DFT-HSE06 gives a CdHg2Te3(110) slab (F222) (d_slab = 7.5 Å) (remark: doubtful) a WF of 4.56 eV.